tetragonal Ba₂CaPd₄Bi₃ [P4̄m2] was studied in r2SCAN+rVV10, where its colour CIELAB (L*) equals 69, its colour CIELAB (a*) equals 9, its colour CIELAB (b*) equals -1 and its colour CIELAB (C*) equals 9.
Within r2SCAN, tetragonal CaNiRuAs₂ [I4̄m2] is found to have a colour CIELAB (L*) of 75, a colour CIELAB (a*) of -1, a colour CIELAB (b*) of 8 and a colour CIELAB (C*) of 8.
Within r2SCAN+rVV10, monoclinic In₇Sn₂Bi₃ [P2/m] is found to have a colour CIELAB (L*) of 93, a colour CIELAB (a*) of 0.00, a colour CIELAB (b*) of 0.00 and a colour CIELAB (C*) of 0.00.
tetragonal YPt₇P₂ [I4/mmm] was studied in r2SCAN, where its colour CIELAB (L*) equals 78, its colour CIELAB (a*) equals 2, its colour CIELAB (b*) equals 1 and its colour CIELAB (C*) equals 2.
monoclinic LaCeRu₂Sn₂ [Cm] was studied in r2SCAN, where its colour CIELAB (L*) equals 75, its colour CIELAB (a*) equals 1, its colour CIELAB (b*) equals 2 and its colour CIELAB (C*) equals 2.
Ca3Ga2Si3 [Cmcm] was studied in r2SCAN, where its colour CIELAB (L*) equals 72, its colour CIELAB (a*) equals -2, its colour CIELAB (b*) equals -2 and its colour CIELAB (C*) equals 3.
Within r2SCAN, orthorhombic Y₅RhGa₂ [Pbam] is found to have a colour CIELAB (L*) of 78, a colour CIELAB (a*) of -1, a colour CIELAB (b*) of 10 and a colour CIELAB (C*) of 10.
CaAg8Zn4 [I4/mmm] was studied in r2SCAN, where its colour CIELAB (L*) equals 92, its colour CIELAB (a*) equals -1, its colour CIELAB (b*) equals 2 and its colour CIELAB (C*) equals 2.